{"formula": "S substituting for Ru at the Σ5 (310)[001] symmetric tilt grain boundary in CsCl-type RuAl", "case": "1.18 solute atoms per nm²", "xc": "RPBE", "remark": "not checked against measurements", "most-stable-site segregation energy, bulk RuAl same-site reference, negative when bound [eV]": -2.29}